Computed values

| Crystal | Symmetry | Case | Method | Result |
|---|---|---|---|---|
| WO3 (0 0 1) | P21/c | O-terminated, with WO2 beneath, from the bulk band edges | r2SCAN | ionization potential 8.3 eV |
| SrZr(PO4)2 (0 1 1) | P-1 | terminated by O (out of 3 O), with 2 O (out of 3 O) and O beneath, from the bulk band edges | r2SCAN | ionization potential 8.2 eV |
| CuPt-ordered InSb0.5As0.5 | - | - | r2SCAN+rVV10 | energy of formation -0.3 eV per atom |
| HfZrO4 | Pc | La on Hf's site next to Ti on Hf's site, an ordered alloy | HSE06 | binding energy (positive if they attract) (Fermi level at mid-gap) 0.26 eV; binding energy (positive if they attract) (Fermi level at the conduction band's bottom) -0.19 eV; binding energy (positive if they attract) (between neutral defects) 0.34 eV |
| beta-Ga2O3 | C2/m | Cl–Fe defect pair (ClO–FeGa) | HSE06 | binding energy (positive if they attract) (Cl_O(+1) + Fe_Ga(0) → Cl_O–Fe_Ga(+1)) 0.03 eV; binding energy (positive if they attract) (Cl_O(+1) + Fe_Ga(-1) → Cl_O–Fe_Ga(0)) 0.79 eV |
| Nb0.722Cr0.278Si2 | P6222 | random alloy | r2SCAN | energy of formation -0.4 eV per atom |
| NbMoTe4 | Pm | - | r2SCAN+rVV10 | layer electron affinity 5.09 eV; layer thickness between outermost nuclei 3.74 Å; layer spacing in the crystal 6.87 Å; shortest contact between layers 3.81 Å |
| CaNiPt | Imma | (101) surface, ending in Ca over NiPt2 | r2SCAN | work function 2.1 eV |